Within r2SCAN+D3(BJ)-ATM, BNbO4 [F-43m, cubic] is found to have a lowest zone-center optical phonon frequency (negative if imaginary) of -45.57 1/cm, an average high-frequency dielectric constant of 2.696, a long-wavelength index of refraction (isotropic average) of 1.642 and an optical anisotropy Δn (ne − no) of 0.000. Within HSE06 hybrid DFT, Ca3As2P [P-62m, hexagonal] (-1.5% uniaxial strain along [0001]) is found to have a lowest zone-center optical phonon frequency (negative if imaginary) of 92.66 1/cm. ZnAlBTe4 [I-4, tetragonal] was studied in DFT (PBEsol), where its lowest zone-center optical phonon frequency (negative if imaginary) equals 63.20 1/cm, its average high-frequency dielectric constant equals 9.254, its long-wavelength index of refraction (isotropic average) equals 3.042 and its optical anisotropy Δn (ne − no) equals 0.023. Co2AlSi [Fm-3m] (-0.8% biaxial strain in the (110) plane) was studied in MACE-MPA-0 (machine-learned potential), where its lowest zone-center optical phonon frequency (negative if imaginary) equals 235.2 1/cm. VInBiF6 [P3, trigonal] was studied in DFT (PBEsol), where its lowest zone-center optical phonon frequency (negative if imaginary) equals 64.59 1/cm. Within SOGGA11, AlInN2 [P-4m2] is found to have a lowest zone-center optical phonon frequency (negative if imaginary) of 198.0 1/cm. Within r2SCAN meta-GGA, ordered RbCuS0.5Se0.5 [Amm2, orthorhombic] is found to have a lowest zone-center optical phonon frequency (negative if imaginary) of 31.57 1/cm, an average high-frequency dielectric constant of 4.034 and a long-wavelength index of refraction (isotropic average) of 2.008. BaLu2ZnSe5 [I4/mcm, tetragonal] was studied in PET-MAD-S 1.6 (machine-learned potential), where its lowest zone-center optical phonon frequency (negative if imaginary) equals 56.82 1/cm.